Computed values

| Formula | Case | Theory | Remark | ΔE_seg (bulk W substitutional reference, negative = exothermic segregation) [eV] |
|---|---|---|---|---|
| Ru impurity at the Σ9 (114)[1-10] symmetric tilt grain boundary in body-centered cubic W | solute swapped for a W atom 2.0 Å from the plane of the boundary, one per 0.85 nm² of boundary area | r2SCAN meta-GGA | this method missed its lab check | -1.03 |